Simulation summary

With r2SCAN meta-GGA, we obtain for an O atom (bonded to 3 In; 3.79 Å from the defect) at interstitial H (charge -1; as a hydroxyl; nearest metals Zn at 2.2 Å, In at 2.3 Å, In at 2.6 Å, In at 2.8 Å and In at 3.4 Å) in a-InZnO (In:Zn = 5:1) (remark: such values missed their lab check; a learned potential made the glass; it may ionize in a larger cell; metals trap two of the electrons, and in HSE06 such forms are almost never as stable as charge +1) a C_Q (e²qQ/h) of ¹⁷O of 5.59 MHz and a η (EFG) of 0.22.

Calculations on N on O's site next to a vacancy of Ga in β-Ga2O3 in C2/m (on the Ga site with 4 O neighbours at a mean 1.84 Å and the O site with 3 Ga neighbours at a mean 1.91 Å, net spin 1 μB at charge +3 and 0 μB at charge +2, in a metastable form at charge +2) with HSE06 hybrid DFT (remark: one charge is never the lowest (negative U); the same atoms are lower as another defect; it has rearranged away from the named sites) yield a charge-state transition level (3+/2+) referenced to the VBM of 1.83 eV and a charge-state transition level (3+/2+) under the CBM of 2.38 eV.

With PW6B95-D3(BJ)//ωB97X-D3(BJ), we obtain for the product complex of the gas-phase ligand exchange TiF4 + SiCl(CH3)3 → TiClF3 + SiF(CH3)3 (singlet) (remark: not checked against measurements) an enthalpy minus the summed enthalpies of the isolated reactants, all at 298 K of -47.7 kJ/mol.

With r2SCAN+rVV10, we obtain for the etch step *IrO2 + *O → IrO3(g) (the Ir is an adatom, and takes O from the terrace) on Ir(111) with a terrace O coverage of 8.8 nm⁻² (1.02 nm² cell) (remark: not checked against measurements; a higher saddle may lie on the way; its electronic state is in doubt) a ΔE‡ of 0.86 eV and a reverse barrier from the adsorbed products of 0.96 eV.

Calculations on the wet-etch step in which aqueous HF2⁻ breaks the Si-N bond of the SiCN cluster model SiF3-N(CH3)SiH3 (3 further explicit waters, etchant at 1 mol/L, associative path) with r2SCAN-D4/SMD//B3LYP-D4 (remark: this method missed its lab check) yield a free energy of adduct intermediate IM3 with respect to the isolated reactants at 25 °C of -62.7 kJ/mol, a G_TS4 − ΣG(isolated reactants) at 25 °C (cleavage of the Si–N bond and transfer of H) of -39.3 kJ/mol and a G(product complex) − G(separated reactants) at 25 °C of -69.9 kJ/mol.

Calculations on a lone Pt adatom on stepped Au(111) at the B step (triangular microfacet) with transition-state theory on PBEsol with r2SCAN+rVV10's prefactor (remark: the same calculation in r2SCAN+rVV10 missed its lab check on barriers; the adatom is metastable, as it's lower once it enters or rearranges the surface) yield a per-path rate constant for interlayer hopping down the step at 25 °C of 0.17 s⁻¹, a per-path rate constant for interlayer hopping down the step at 100 °C of 73 s⁻¹, a per-path rate constant for interlayer hopping down the step at 250 °C of 73000 s⁻¹ and a per-path rate constant for interlayer hopping down the step at 400 °C of 3.3e+06 s⁻¹.

Calculations on the C-H pair (C(O)–H(i)) in bixbyite indium oxide in Ia-3 (net spin 1 μB at charge +2 and 0 μB at charge +1) with r2SCAN meta-GGA (remark: it has rearranged away from the named sites; one charge is never the lowest (negative U); from an extrapolated curve; such barriers missed their lab check, and real ones can be far lower) yield an electron capture barrier from Marcus theory (initial charge state +2) of 0.11 eV.

Calculations on interstitial H (charge -1; 3.9 Å into the amorphous GeO2 from the interface; nearest its centre are H at 0.0 Å, H at 0.7 Å and O at 2.5 Å) in a stack of GeO2 on (001)-oriented Ge with PBEsol on HSE06 geometries (remark: atoms' shifts narrowly missed their lab check; one small model of the interface; a bond of the stack has broken) yield a defect-induced Ge 2p XPS binding energy shift in the initial-state approximation, averaged over 2 atoms located 3.2 Å from the center of the defect of -0.04 eV, a defect-induced O 1s XPS binding energy shift in the initial-state approximation, averaged over 2 atoms located 3.3 Å from the center of the defect of -0.08 eV, an initial-state Ge 2p XPS shift produced by the defect at a single atomic site 3.3 Å from its center of -0.06 eV, an initial-state O 1s BE shift due to the defect for the atom with the lower of 2 distinct values 3.4 Å from its center of -0.06 eV, an initial-state ΔBE(O 1s) due to the defect (single atom, higher ΔBE of 2 site types 3.4 Å from defect center) of 0.00 eV and an initial-state Ge 2p XPS shift produced by the defect at a single atomic site 3.4 Å from its center of -0.12 eV.